Simulation summary

Compound	Case	Theory	Remark	⁶⁷Zn quadrupole coupling C_Q (eQV_zz/h) [MHz]	η (EFG)
melt-quenched amorphous InGaZnO4 (quench rate 270 K/ps)	Zn atom (bonded to 4 O at 1.89 to 2.07 Å), melt-quench model no. 2, without defects	r²SCAN	such values missed their lab check; a learned potential made the glass	28.7	0.30